Simulation summary

With r²SCAN, we obtain for Sc$_{2}$SeO$_{6}$ (P2$_{1}$2$_{1}$2$_{1}$) a r2SCAN Boltzmann-transport lattice thermal conductivity κ$_{l}$ along the best-conducting direction at room temperature of 5.44 W m-1 K-1.
With r2SCAN+rVV10, we obtain for ZnSbAs (R3m) a cell volume per atom of 21.6 Å³ per atom.
With r2SCAN+rVV10, we obtain for the (001) surface of BaAu2GeSe4 (I222) an E$_{vac}$ − E$_{VBM}$ of 5.61 eV.
Calculations on Co$_{3}$Al$_{2}$B$_{2}$ (Cmmm) with r²SCAN yield a cell volume per atom of 9.7 Å³ per atom.
With r2SCAN+rVV10, for the best-conducting or the mean polarisation, we obtain for SrNi$_{2}$Si (Pmmn) (remark: above a zero of ε1 at 0.86 eV that is too damped to count) a lowest plasmon resonance energy (max-conductivity or avg. polarization) of 13.28 eV.
Calculations on the (100) YOsB$_{2}$ surface (Pnma) with r²SCAN yield a surface energy σ of 2.36 J m⁻².
Calculations on ZrTi$_{2}$PdO (Cmcm) with r²SCAN yield a B$_{0}$ of 168 GPa.
Calculations on AlB2-type TaB2 (P6/mmm) with r²SCAN yield a total solar absorptance of a smooth, flat surface of 22 %, a light transmittance τ$_{v}$ of a layer of thickness 10 nm under daylight illumination of 22.2 %, a plasmonic quality factor −ε$_{1}$/ε$_{2}$ at 555 nm of 0.76, an optical reflectivity at a wavelength of 555 nm of 68 % and a reflectance difference between polarizations at 555 nm of 5 points.